Calculated properties

CuNiS4 [C2/c] was studied in r2SCAN+rVV10, where its Bader partial charge averaged over Cu sites equals 0.65 e, its Bader partial charge averaged over Ni sites equals 0.62 e and its Bader partial charge averaged over S sites equals -0.32 e.